a-InGaZnO (In:Ga:Zn = 2:1:3), Zn atom (bonded to 4 O; 3.36 Å from the defect) at interstitial H (charge -1; as H on metal; nearest metals In at 1.7 Å, Ga at 2.6 Å, Zn at 2.7 Å, Ga at 2.8 Å and Zn at 3.1 Å); r²SCAN (remark: such values missed their lab check; a learned potential made the glass; usually not the lowest form at this charge; includes a lasting rearrangement of the glass; the sign means little, as η is near 1); ⁶⁷Zn quadrupolar coupling constant C_Q: -21.6 MHz; asymmetry ηQ of the quadrupole coupling tensor: 0.95
Y-doped rutile TiO₂ with 1 Y replacing Ti and 1 interstitial H per 16 formula units, lowest-energy configuration found, relaxed to zero stress, space group P1, parent rutile axes with a ≤ b; LDA (remark: the same calculation in PBEsol on the r2SCAN+rVV10 structure missed its lab check; the rutile cell can't hold a distortion that may lower it); high-frequency dielectric constant along a: 6.95; ion-clamped dielectric constant along b: 6.98; optical dielectric constant along the c axis: 8.15
an O vacancy holding one H in amorphous In-Ga-Zn oxide (In:Ga:Zn = 5:1:6), mean over sites, Fermi level at the conduction band minimum, against ½O2 and ½H2; DD-PBE0 (remark: a learned potential made the glass; not checked against measurements); E_form, charge state +1: 2.96 eV
4H-SiC [P6₃mc], vacancy on the Si sublattice adjacent to a F-on-C substitution, 4H polytype, charge -2, spin 1/2, on the hexagonal site of Si and the quasi-cubic site of C, about C1 symmetry, nucleus: C with 3 Si at 1.78 to 1.79 Å, 3.35 Å from the atom with the most spin; DD-PBE0 on HSE06 geometries; isotropic ¹³C hyperfine coupling constant: 22.9 MHz; b(¹³C) (where A∥ = a + 2b): 6.51 MHz; Voronoi spin population of the atom: 0.070 electrons
TiI₂ + O⁻ channel of DEA to gaseous TiOI₂; CCSD(T)//ωB97X-D3(BJ) (remark: not checked against measurements; some of this molecule's thresholds have a large triples correction); thermodynamic energy threshold E_thr at 0 K: 5.40 eV
a 5-atom Cu cluster on bare GaAs(110), unreacted with the surface; rev-vdW-DF2 (remark: the same calculation in r2SCAN+rVV10 missed its lab check; may include a change of the surface itself; an atom lies within the surface; the flat form isn't level); energy of the heaped or upright form less the flat-lying form: -0.33 eV
reaction CoCp(CO)2(g) + 2 SiH3CH3(g) → CoSi2(s) + C2H4(g) + 5/2 C2H2(g) + 2 CO(g) + 4 H2(g); rev-vdW-DF2 (remark: this method missed its lab check, putting depositions too far uphill); reaction energy (electronic): 7.08 eV; free energy of reaction, ΔGr, at 200 °C and a partial pressure of 1 bar for each gas: 2.34 eV; free energy of reaction, ΔGr, at 300 °C and a partial pressure of 1 bar for each gas: 1.49 eV; free energy of reaction, ΔGr, at 400 °C and a partial pressure of 1 bar for each gas: 0.63 eV
diamond-cubic Ge [Fd-3m], Fe interstitial, each chemical potential set to the energy per atom of the pure element; rev-vdW-DF2 with HSE06 band edges (remark: an unsure finite-size correction; a lower state may be missing; not checked against measurements); defect formation energy with EF halfway between the VBM and CBM: 2.49 eV; favoured charge state with the Fermi energy at the middle of the band gap: 0.00 e